Calculated properties

At the transition-state theory on optB88-vdW//r²SCAN+rVV10 (no better than guessing on published processes) level, the initial uptake of bis(tert-butylimido)bis(dimethylamido)molybdenum after the inhibitor acetylacetone (enol) (100 Pa; a layer with a one-molecule gap in each cell wherever it stays) on uncovered W(110) vs. NH2/NH-terminated amorphous Si3N4 (4.3 and 4.3 per nm² respectively) (P_prec = 10 Pa) (remark: r2SCAN+rVV10 missed its lab check on sticking probabilities; first steps on ideal surfaces, not a film's selectivity; one patch of a glass that a learned potential made; the limits are for a further step that takes 1 s or no time; the slab has a lower form; this approach missed its lab check on selectivity; uptake on W(110) may be too low) shows a lower limit of log10 of the uptake rate on W(110) over that on Si3N4 (150 °C) of 17.7, a lower limit of log10 of the uptake rate on W(110) over that on Si3N4 (250 °C) of 11.6, a lower limit of log10 of the uptake rate on W(110) over that on Si3N4 (350 °C) of 7.4, a upper limit of log10 of the uptake rate on W(110) over that on Si3N4 (150 °C) of 22.3, a upper limit of log10 of the uptake rate on W(110) over that on Si3N4 (250 °C) of 17.7 and a upper limit of log10 of the uptake rate on W(110) over that on Si3N4 (350 °C) of 14.7.
At the scalar-relativistic Hartree-Fock level, a single gas-phase pair of neutral N and Mg atoms (energies in the center-of-mass system, classical scattering by the repulsive branch of the lowest state identified) (remark: not checked against measurements) shows a momentum-transfer cross section (at 100 eV) of 1.78 Å², a momentum-transfer cross section (at 300 eV) of 0.886 Å², a momentum-transfer cross section (at 1000 eV) of 0.374 Å² and a momentum-transfer cross section (at 3000 eV) of 0.135 Å².
At the LAK on r²SCAN geometries level, an O atom (bonded to 1 Ga and 2 Zn; 1.73 Å from the defect) at interstitial H (charge -1; as a hydroxyl; nearest metals Zn at 2.5 Å, Zn at 2.5 Å, Zn at 2.5 Å, Zn at 2.6 Å and Zn at 3.1 Å) in a-InGaZnO (In:Ga:Zn = 1:1:4) (remark: such values missed their lab check; a learned potential made the glass; metals trap two of the electrons, and in HSE06 such forms are almost never as stable as charge +1) shows a quadrupole coupling C_Q of ¹⁷O of 2.18 MHz.
According to r²SCAN + Landauer transport, Si at the Σ11(113)[1-10] STGB in bcc Mo (substitutional at Mo site, 3.04 solute atoms/nm²) (remark: this method missed its lab check on pure metals' clean boundaries; may not be converged) has a specific resistance added to the clean boundary's of 0.267 fΩ m², a specific resistance of 1.12 fΩ m², a mean electron reflection probability of 57.9 % and a Landauer conductance per area of 0.5143 ×10¹⁵ S/m².
At the r²SCAN ΔSCF level, Li on Zn's site next to Si on Zn's site in wurtzite ZnO (P63mc) (charge +1, atom: Li with 4 O at 1.92 to 2.22 Å, part of the defect) (remark: such values missed their lab check, which had only other elements) shows a core-level Li 1s binding-energy shift (relative to Li on Zn's site at charge -1) of 1.12 eV, an initial-state part of the Li 1s shift (relative to Li on Zn's site at charge -1) of 1.07 eV and a final-state (screening) part of the Li 1s shift (relative to Li on Zn's site at charge -1) of 0.05 eV.
According to optB88-vdW//rev-vdW-DF2, O–Si bond cleavage in adsorbed SiO on W(110), leaving O* and Si* (remark: the same calculation in rev-vdW-DF2 missed its lab check) has an activation barrier from the adsorbed reactant of 0.13 eV and an energy of the transition state relative to the gas-phase reactant of -3.17 eV.
At the ωB97M-V//ωB97X-D3(BJ) level, the gas-phase dissociation (SiMe2O)3 → C6H17O3Si3 (SMILES [CH2][Si]1(C)O[Si](C)(C)O[Si](C)(C)O1) + H (parent molecule: hexamethylcyclotrisiloxane) (remark: not checked against measurements) shows a bond dissociation energy at 0 K of 4.35 eV.
At the HSE06 level, interstitial hydrogen paired with interstitial oxygen (H_i–O_i) in zincblende SiGe (an ordered alloy, charge 0, spin 1/2, about Cs symmetry, nucleus: Si with 4 Ge at 2.40 Å, 6.0 Å from the atom with the most spin, mean of 2 alike) (remark: this charge is never the stable one) shows a net spin on the atom (in its Voronoi cell) of 0.016 electrons, a net s spin on the atom (in its PAW sphere) of 0.002 electrons and a net p spin on the atom (in its PAW sphere) of 0.006 electrons.